First-principles data

Mg3MnTe4 (magnesium manganese telluride) (P-4m2, #115) by r2SCAN+rVV10 -> atomic volume 32.8 Å³/atom